Calculated properties

Crystal; Space group; Case; Method; Remark; Result
magnesium monoxide (MgO); Fm-3m; point defect Zr(Mg), charge 0, spin 1, about D4h symmetry, nucleus: O with 6 Mg at 2.08 to 2.12 Å, 4.73 Å from the atom with the most spin, mean of 8 alike; r²SCAN on HSE06 geometries; in a test radical the isotropic part was over 25% off the all-electron value; "Fermi contact hyperfine coupling a_iso of ¹⁷O -0.61 MHz; ¹⁷O anisotropic hfi parameter (A∥ − a)/2 -0.14 MHz"
shorted capacitor of polar (Pca21) Hf0.5Zr0.5O2 (001) on Ti-ended TiN(111) and under Ta-ended TaN(111); -; 8 cation planes thick, ordered alloy, rock-salt TiN and rock-salt TaN strained to fit the film, abrupt single-domain model, polarization counted from cubic fluorite, polarized toward the top interface, planes counted from the interface that the polarization points away from; r²SCAN+rVV10; not checked against measurements; "average Bader charge of the cations in cation plane 1 2.23 e; average Bader charge of the cations in cation plane 2 2.66 e; average Bader charge of the cations in cation plane 3 2.67 e; average Bader charge of the cations in cation plane 4 2.67 e; average Bader charge of the cations in cation plane 5 2.67 e; average Bader charge of the cations in cation plane 6 2.67 e"
zinc blende indium monophosphide; F-43m; V(In)-S(P) complex, charge 0, spin 1, about Cs symmetry, nucleus: P with 4 In at 2.56 to 2.57 Å, 4.07 Å from the atom with the most spin, mean of 2 alike; DD-PBE0 on HSE06 geometries; "the ground state is unsure; the isotropic part lacks core polarization"; "³¹P Fermi contact hyperfine constant 14.6 MHz; ³¹P dipolar HFC A_dip (A∥ = A_iso + 2A_dip) 8.46 MHz"
an N vacancy near the interface of SiO2 on GaN(1-100); -; 3.3 Å into the GaN from interface 1, total charge +1, reaction: the N vacancy + H2 → 2 H on its cations; HISS; "one path at one site in one model; not checked against measurements"; "Ea,fwd 0.19 eV; reverse activation energy 1.41 eV; reaction energy ΔEr (EFS − EIS) -1.22 eV"
H-passivated AlN(0001), except at the reaction site; -; "reaction OH* + H* → O* + H2(g) (elimination from an adsorbed fragment; the group's H leaves with the other site's H, and its O atom bonds to that site) at two neighbouring top atoms (Al-OH and Al-H), θ(H) = 3/4, in-plane cell area 1.00 nm²"; RPBE//r²SCAN+rVV10; "not checked against measurements; the surface rearranged as it relaxed"; E_des of the gaseous product -0.08 eV
bare Co(0001); -; C atom (bonded to 3 H and C) of intact adsorbed BuOH, coverage 1.19 per nm²; RPBE ΔSCF on r²SCAN+rVV10 geometries; "not checked against measurements; the hole is probably overscreened in this small cell"; core-level C 1s binding-energy shift (relative to C bonded to 3 H and C in gaseous BuOH, after adding the adsorbate-free surface's work function) -0.78 eV
amorphous 5:1:6 indium-gallium-zinc oxide; -; "Zn atom (bonded to 4 O; 2.00 Å from the defect) at an O vacancy (charge +2; the missing O was bonded to 4 Zn; nearest metals Zn at 2.0 Å, Zn at 2.1 Å, Zn at 2.1 Å, Zn at 2.3 Å and Ga at 3.3 Å)"; LAK on r²SCAN geometries; "such values missed their lab check; a learned potential made the glass"; ⁶⁷Zn NMR quadrupolar coupling parameter C_Q 35.2 MHz
SiF4 adsorbed on bare hexagonal La2O3(0001); -; coverage 0.83 per nm², intact; HSE06-D3//r²SCAN+rVV10; not checked against measurements; adsorption energy, defined as E(adsorbate/surface) − E(surface) − E(free adsorbate) -2.08 eV
bixbyite In2O3; Ia-3; Zn on In's site next to Zn on In's site, charge 0, on the In site with 6 O at 2.13 to 2.23 Å, atom: In with 5 O at 2.10 to 2.20 Å, 3.5 Å from the defect; PBEsol ΔSCF on r²SCAN geometries; such values missed their lab check, which had only other elements; "In 3d core-level shift relative to the same site in the perfect crystal 0.23 eV; In 3d XPS chemical shift vs. the mean of all indium sites in the defect-free crystal 0.24 eV"
clean NiAl(110) surface; -; ordered monolayer of the thiol C4H10S (R-SH → RS* + ½ H2, R = butyl), coverage 3.46 molecules nm⁻², 2 per surface cell; optB88-vdW on rev-vdW-DF2 geometries; "this kind of calculation missed its lab check; such changes were mostly too negative; noisy by about 0.05 eV"; work function shift relative to the uncoated surface -1.41 eV
gas-phase insertion Pt(MeCp)(CH3)3 + GeH2 → Pt(GeH2CH3)(MeCp)(CH3)2; -; -; transition-state theory with Eckart tunneling on ωB97M-V//ωB97X-D3(BJ); "this method missed its lab check on rates; part of the path wasn't followed, so the barrier may be higher; overstated, as the saddle lies below the reactants; may be far slower at low pressure"; "log10 of the high-pressure-limit rate constant (cm³ molecule⁻¹ s⁻¹) at 100 °C -14.6; log10 of the high-pressure-limit rate constant (cm³ molecule⁻¹ s⁻¹) at 200 °C -14.5; log10 of the high-pressure-limit rate constant (cm³ molecule⁻¹ s⁻¹) at 300 °C -14.4; log10 of the high-pressure-limit rate constant (cm³ molecule⁻¹ s⁻¹) at 400 °C -14.3"
low quartz (silicon(IV) oxide); -; Na(i)-C(Si) complex, charge 0, spin 1/2, about C1 symmetry, nucleus: Si with 4 O at 1.61 to 1.62 Å, 2.9 Å from the atom with the most spin; DFT-HSE06; the isotropic part lacks core polarization; "isotropic part of the ²⁹Si hyperfine tensor -50.0 MHz; A_dip(²⁹Si) (A∥ = A_iso + 2A_dip) -3.71 MHz"
β-ZrF4 (-111) surface; -; ligand transfer F* + BBr3 → Br* + BFBr2, which hands Br to a top Zr atom (originally bonded to 6 F), lateral cell area of 1.80 nm²; r²SCAN+rVV10; -; length of the newly formed Br-Zr bond in the product 2.48 angstrom
a single Au adatom on Mo(211); -; -; RPBE; the same calculation in r2SCAN+rVV10 missed its lab check on barriers; hopping diffusion barrier E_hop along the lowest-barrier direction 0.190 eV
bare RuO2(110); -; "etch step *OH + *OH → *O + H2O(g) (H2O forming from OH and a neighbouring OH; once the site has reacted with 2 HBr), 1.18 nm² cell"; r²SCAN+rVV10; "r2SCAN+rVV10's magnetism here may be an artefact; the initial surface may have a lower form"; "zero-point correction to the activation barrier -0.16 eV; ΔE_ZPE for the reaction to the separated products -0.15 eV"
O at the Σ5 (310)[001] symmetric tilt grain boundary in fcc Ir; -; one solute atom per 0.94 nm²; DFT-PBEsol; only its sign in r2SCAN was checked against measurements; Rice-Wang change in work of separation per solute atom, solute at its most stable site on either fracture surface (negative if embrittling) -2.91 eV
ZB gallium monoarsenide; -; N(As)-Ga(As) complex, charge -1, spin 1/2, about C1 symmetry, nucleus: As with 4 Ga at 2.45 to 2.50 Å, 4.0 Å from the atom with the most spin; DD-PBE0 on HSE06 geometries; -; "CQ(⁷⁵As) -15.5 MHz; ∫(ρ↑ − ρ↓) dV over the atom's Voronoi cell 0.051 electrons"
interstitial O in amorphous InGaZnO4 (cooled at 270 K/ps); -; at a site where it rests at charge 0 as a peroxide ion, with O bonded to Zn at 2.00 Å, In at 2.09 Å, and O bonded to In at 2.12 Å, Zn at 2.27 Å, Zn at 2.32 Å; DFT-HSE06; "a learned potential made the glass; not checked against measurements, and a related check on crystals missed; a single hole may be bound too weakly; one site in one model; includes a lasting rearrangement of the glass"; effective two-electron correlation energy (U_eff) 0.14 eV
gaseous BMe(NMe3); -; name: methyl(trimethylamine)boron; binary-encounter-Bethe (BEB) theory on G0W0 levels//ωB97X-D3(BJ); this method missed its lab check; maximum of the total ionization cross section σ_ion(E) for electron collisions 18.1 Å²
monoclinic HfO2(010) between TiN(001) electrodes; -; "Hf atom (bonded to 6 O at 2.04 to 2.37 Å and 1 N at 2.63 Å; 2.3 Å from the defect's centre; 2.7 Å into the monoclinic HfO2(010) from the electrode's outer plane) at an O vacancy (2.2 Å into the monoclinic HfO2(010) from the electrode's outer plane) in a stack"; DFT-r2SCAN; "one small model of the interface; the stack has a lower, rebuilt form"; "ground-state QTAIM charge of Hf 2.38 e; electron gain Δn at the core-hole site (bands within ~1 eV of EF) 0.42"
gas-phase dissociation La(OEt)3 → La(OEt)2 + OEt; -; -; r²SCAN-D4//ωB97X-D3(BJ); "not checked against measurements; a structure keeps a stray imaginary mode"; 0 K bond dissociation energy 4.33 eV
polar o-ZrO2 with 6.25% of the cations replaced by Lu and 1.56% of the O sites left vacant as compensation; -; (111) thin film, in-plane biaxial strain -2%, one Zr30Lu2O63 quasirandom supercell, homogeneous ferroelectric switching with the path passing through the tetragonal polymorph; DFT-PBEsol; not checked against measurements; "energy of the switched state referenced to the as-built state, dopants staying on the same sites 8.0 meV per formula unit; spontaneous polarization Ps (half the switched charge along c) 52.2 μC/cm2"
amorphous indium gallium oxide with an atomic In:Ga ratio of 3:1; -; "O atom (bonded to 3 In and 1 Ga; 3.89 Å from the defect) at interstitial H (charge +1; as a hydroxyl; nearest metals In at 2.5 Å, In at 2.7 Å, In at 2.9 Å, In at 3.0 Å and In at 3.1 Å)"; HSE06 on r²SCAN geometries; "such values missed their lab check; a learned potential made the glass"; electric quadrupole coupling constant C_Q of the O-17 nucleus 4.88 MHz
a bilayer of GaSe-type Ga2SSe (S-Ga-Ga-Se from the bottom) on GaSe in AbbA BccB stacking; -; sites lettered from the bottom, anions in capitals, strained to a common lattice; rev-vdW-DF2 with spin-orbit coupling; not checked against measurements; computed electronic band gap 1.4 eV
Zr(CH3O)(CH3)* splitting into Zr(CH3O)* and CH3* on the (110) facet of D0₂₃-ZrAl3, Al-terminated; -; -; r²SCAN+rVV10//rev-vdW-DF2; "the same calculation in rev-vdW-DF2 missed its lab check; the saddle has no imaginary mode on a rigid slab"; forward activation barrier from the adsorbed reactant 0.89 eV
monoclinic HfO2; P21/c; F on O's site next to Nb on Hf's site, charge -1, spin 1/2, on the O site with 3 Hf at a mean 2.08 Å, about C1 symmetry, nucleus: F with 2 Hf at 2.09 to 2.22 Å and 1 Nb at 2.24 Å, part of the defect, 2.24 Å from the atom with the most spin; DFT-HSE06; "this charge is never the stable one; in a test radical the isotropic part was over 25% off the all-electron value"; "¹⁹F hyperfine A-tensor eigenvalue with the smallest absolute value -14.1 MHz; intermediate-magnitude principal value of the ¹⁹F hyperfine tensor -32.7 MHz; largest-magnitude principal value of the ¹⁹F hyperfine tensor -53.8 MHz; core-polarization contribution to the isotropic ¹⁹F hyperfine constant -3.38 MHz"
ferroelectric Pca21-phase ZrO2 with uncompensated V_O (1.56% of O sites); -; Zr32O63 supercell in its lowest-energy orientation, clamped to the -2% biaxially strained (111) plane of the polar phase; DFT (LDA); not checked against measurements; energy referenced to the polar Pca21 film -0.1 meV per formula unit
COOH(ads) on Ru(0001) at a preadsorbed p-cymene coverage of 0.6 nm⁻²; -; 1.59 nm² cell, cymene: p-cymene; r²SCAN+rVV10//rev-vdW-DF2; "the same calculation in rev-vdW-DF2 missed its lab check on clean surfaces; the clean surface's cell may differ in width"; ΔΔE_ads vs. clean surface (positive = weaker binding) -0.13 eV
a regular Si-O bond near the interface of amorphous Al2O3 on amorphous SiO2; -; 0.4 Å into the amorphous Al2O3 from interface 1, total charge 0, reaction: Si-O + H2 → Si-H + H-O; HISS + transition-state theory with a kT/h prefactor; "one path at one site in one model; more than one step, with one saddle converged; not checked against measurements"; "lg(kf/s⁻¹), ZPE-corrected, at 125 °C -28.0; lg(kf/s⁻¹), ZPE-corrected, at 400 °C -11.0; log10(k_reverse [s⁻¹]) at 125 °C, incl. ZPE -15.8; log10(k_reverse [s⁻¹]) at 400 °C, incl. ZPE -3.8"
β-Si3N4(0001) functionalized with NH2 at 6.0/nm² and NH at 6.0/nm²; -; "band of the N-H stretch of hydrogen-bonded NH2 bonded to Hf and Si (the lower in wavenumber of 2 such; one mode per cell) at the reacting site after the step N-HfCl(NH2)2* + NH3 → N-Hf(NH2)3* + HCl (earlier: HfCl4 binds at N-H and loses Cl as HCl, then NH3 replaces the grafted group's Cl with NH2, releasing HCl (twice)), lateral cell size 1.5 nm²"; r²SCAN+rVV10; "not checked against measurements; the product may have lower forms"; surface-normal component of the infrared intensity per cell 13 km/mol
aqueous [Fe(C2H7NO)2(H2O)2]²⁺ ion; -; "octahedral, quintet, ligand bound by 2 alcohol OH and 2 amine N, protonated at coordinated alcohol O ×2; ligand, in any protonation state: ethanolamine"; B3LYP-D4/C-PCM with 12 explicit outer waters; -; "mean Fe–N_amine distance 2.187 angstrom; d_mean(Fe–OH_alc) 2.229 angstrom; average Fe–O distance to the coordinated water molecules 2.151 angstrom; nHB donated to outer-shell waters 7; number of hydrogen bonds accepted from outer-sphere water molecules 3"
PtAl2; Fm-3m; free-standing 0.79 nm thick (100) film, 5 atomic layers, both faces Al-terminated, 300 K, current along [011]; PBEsol on rescaled r²SCAN geometries; not checked against measurements; "ballistic Landauer conductance per width 7.80 G₀/nm; ballistic Landauer conductance per cross-sectional area G/A 0.768 ×10¹⁵ S/m²; per-area ballistic conductance ratio (G/A)/(G/A)_bulk 0.864; conductivity ratio σ/σ_bulk assuming equal, constant relaxation times 0.797"